First-principles data

At the r²SCAN level, neutral v_Ga (site 2 of 5) in Ga5N3P2 [R3m, No. 160] (30-atom cell) shows an electronic density of states near the Fermi level (within about 0.4 eV) of 0.259 states/eV per atom.

At the GGA-PBEsol level, Cr2CoSe4 [C2/m, No. 12] shows a volume per atom of 17 A^3/atom.

At the r²SCAN level, Ta_Ca in orthorhombic calcium zirconate [Pnma, No. 62] (1 in 8) shows a unit-cell edge length a of 5.761 Å, a b lattice parameter of 8.039 Å, a c lattice constant of 5.533 Å and a volume change per atom of -0.674 %.

According to LDA, a (100) slab of AlAu [P4/nmm, No. 129] (10.6 Å film) has an electronic density of states near the Fermi level (within about 0.2 eV) of 0.318 states/eV per atom.

At the r²SCAN level, CoZr2Sc [Pnma, No. 62] shows a volume per atom of 20 A^3/atom.

At the LDA level, neutral v_Zn (site 1 of 4) in Zn2HgS2Se [P3m1, No. 156] (36-atom cell, from the pure elements) (remark: doubtful: it includes the strain energy of another functional's geometry) shows a ΔEf of 3.2 eV.

At the GGA-PBEsol level, the (100) surface of FeRhCo2 [I-4m2] (5.4 Å film) shows an electron work function of 4.8 eV.

At the r²SCAN+SOC level, the (110) surface of WMo9 [P4/mmm] (6.6 Å film) shows an electron work function of 4.8 eV.

At the BEEF-vdW level, a (101) slab of Ti5GeSb2 [I4/mcm, No. 140] (6.9 Å film) shows an electron work function of 4.0 eV.

At the r²SCAN+rVV10 level, neutral v_Pt (14-fold site) in Al4NiPt3 [P4/mmm, No. 123] (32-atom cell) shows an electronic density of states near the Fermi level (within about 0.4 eV) of 0.341 states/eV per atom.

At the HISS level, a (010) slab of RhCs4O4 [C2/m, No. 12] (9.9 Å film) shows a calculated energy gap of 2.6 eV.

At the PBEsol0 level, Ge_As (site 2 of 6) in Al2InAs3 [P3m1, No. 156] (1 in 24) (remark: doubtful) shows a total magnetization of the cell of 0.000 μ_B and a largest on-site spin moment of 0.000 μ_B.

At the r²SCAN level, a (101) slab of Au2RhSc3 [P4/mmm, No. 123] (9.4 Å film) (remark: doubtful) shows an electronic density of states near the Fermi level (within about 0.2 eV) of 0.780 states/eV per atom.

At the r²SCAN+rVV10 level, a (11-20) slab of Al2NiPd3Zr2 [P3m1, No. 156] (6.3 Å film) shows a specific surface energy of 2.1 J m⁻².

At the LDA level, Fe_Mo (next to 3 Se and 3 Te) in Mo2Se3Te [P3m1, No. 156] (1 in 8) shows a total magnetization of the cell of 2 μ_B and a largest on-site spin moment of 2.136 μ_B.

According to HSE06, a (110) slab of InZnBa2 [Fm-3m, No. 225] (11.6 Å film) has a calculated energy gap of 0.0 eV.